Calculated properties

Crystal & Space group & Case & Theory & Remark & Result \\
\hline
monoclinic HfO2 & P21/c & interstitial Co, net spin 1 μB at charge +2 and 2 μB at charge +1 & hybrid DFT (HSE06) & - & ΔQ (+2/+1) 2.14 amu^½ Å; largest single-atom relaxation between charge states +2 and +1 0.15 Å \\
β-Si3N4 & - & C substitutional on N (C_N), on the N site with 3 Si neighbours at a mean 1.74 Å, net spin 1 μB at charge 0 and 0 μB at charge -1, in a metastable form at charge 0 & DFT (r2SCAN) & - & ΔQ (0/-1) 0.89 amu^½ Å; largest single-atom relaxation between charge states 0 and -1 0.07 Å \\
Si & - & H–O complex (H_i–O_i), net spin 0 μB at charge +1 and 1 μB at charge 0 & hybrid DFT (HSE06) & one charge is never the lowest (negative U) & ΔQ (+1/0) 0.96 amu^½ Å; largest single-atom relaxation between charge states +1 and 0 0.10 Å \\
quartz (SiO2) & P3_221 & Cu interstitial (Cu_i), net spin 1 μB at charge 0 and 0 μB at charge -1, in a metastable form at charge 0 & DFT (r2SCAN) & one charge is never the lowest (negative U) & ΔQ (0/-1) 4.07 amu^½ Å; largest single-atom relaxation between charge states 0 and -1 0.35 Å \\
4H-SiC & - & P–vacancy complex (P_C–V_Si), on the hexagonal site of Si and the quasi-cubic site of C, net spin 0 μB at charge -1 and 1 μB at charge -2, in a metastable form at charge -2 & DFT (r2SCAN) & the same atoms are lower as another defect & ΔQ (-1/-2) 1.79 amu^½ Å; largest single-atom relaxation between charge states -1 and -2 0.25 Å \\
Ga1 In1 O4 Zn1 & P2/m & P substitutional on O (P_O), with its cations ordered, on the O site with 3 In + 1 Zn neighbours at a mean 2.12 Å, net spin 1 μB at charge +6 and 0 μB at charge +5 & DFT (r2SCAN) & it has rearranged away from the named sites; one charge is never the lowest (negative U); an unsure charge correction; one charge would lose its carrier to a band & ΔQ (+6/+5) 4.51 amu^½ Å; largest single-atom relaxation between charge states +6 and +5 0.41 Å \\
Ga1 N1 & - & Ge substitutional on N (Ge_N), net spin 2 μB at charge +1 and 1 μB at charge 0 & DFT (r2SCAN) & - & ΔQ (+1/0) 1.61 amu^½ Å; largest single-atom relaxation between charge states +1 and 0 0.10 Å \\
HfSiO4 & I41/amd & vacancy of O, net spin 0 μB at charge 0 and 1 μB at charge -1 & hybrid DFT (HSE06) & one charge is never the lowest (negative U) & ΔQ (0/-1) 5.74 amu^½ Å; largest single-atom relaxation between charge states 0 and -1 0.39 Å \\
N2 O1 Si2 & Cmc2_1 & O vacancy (V_O), net spin 0 μB at charge +2 and 1 μB at charge +1 & DFT (r2SCAN) & one charge is never the lowest (negative U) & ΔQ (+2/+1) 4.23 amu^½ Å; largest single-atom relaxation between charge states +2 and +1 0.51 Å \\
m-ZrO2 & - & Hg substitutional on Zr (Hg_Zr), net spin 0 μB at charge 0 and 1 μB at charge -1, in a metastable form at charge -1 & DD-r²SCAN & one charge is never the lowest (negative U) & ΔQ (0/-1) 8.44 amu^½ Å; largest single-atom relaxation between charge states 0 and -1 0.75 Å \\
Al1 N1 & - & Ge substitutional on N (Ge_N), net spin 1 μB at charge +4 and 2 μB at charge +3 & hybrid DFT (HSE06) & one charge is never the lowest (negative U); an unsure charge correction & ΔQ (+4/+3) 5.28 amu^½ Å; largest single-atom relaxation between charge states +4 and +3 0.55 Å \\